Simulation summary

crystal, symmetry, system, method, frequency below which phonons contribute 50% of κ_L [cm⁻¹], frequency below which phonons contribute 90% of κ_L [cm⁻¹]
Ba3Ga(BO3)3, R-3, at 300 K, r2SCAN meta-GGA, 51, 107
aluminium antimonate (AlSbO4), Cmmm, at 600 K, r2SCAN meta-GGA, 130, 346